| Crystal | Symmetry | Functional | Energy of formation [eV per atom] |
|---|---|---|---|
| orthorhombic GaB₄P₄Sb | Imm2 | DFT-r2SCAN | -0.15 |
| orthorhombic HfZrAl₂ | Amm2 | DFT-PBEsol | -0.44 |